DFT results

| Crystal | Symmetry | System | Functional | Remark | Result |
|---|---|---|---|---|---|
| orthorhombic perovskite ZnGeO3 | - | - | HSEsol | - | calculated band gap 3.9 eV |
| tetragonal iridium indium oxide (IrIn2O6) | P42/mnm, No. 136 | (001) slab, 19.7 Å thin film | HSE06 | - | net moment 0.2 μB/atom |
| triclinic Hg10SSeTe8 | P1, No. 1 | neutral mercury monovacancy (V_Hg) (site 2 of 10), 40-atom cell, chemical potentials of the pure elements | PBEsol | doubtful | defect formation energy 1.5 eV |
| Sc3PdGa5 | P-62m | - | r2SCAN+SOC | doubtful: it includes the strain energy of another functional's geometry | energy of formation -0.8 eV/atom |
| rhombohedral Al6C3N2 | R-3m, No. 166 | phosphorus on the carbon site (P_C) (4-fold site), 1 out of 12 | r2SCAN | - | substitution energy 1.6 eV |
| trigonal iridium palladium telluride (IrPd2Te6) | P-31m, No. 162 | (10-10) slab, 6.2 Å thin film | r2SCAN+SOC | - | density of states within about 0.2 eV of the Fermi level 0.753 states/eV per atom |
| tetragonal potassium platinum bromide (K2PtBr4) | P4/mmm, No. 123 | tellurium on the bromine site (Te_Br), 1 out of 16 | TASK | - | net spin moment of the cell 1 μB |
| tetragonal yttrium tin sulfide (Y5SnS4) | I4/m, No. 87 | (110) slab, 12.5 Å thin film | r2SCAN | - | density of states within about 0.2 eV of the Fermi level 0.410 states/eV per atom |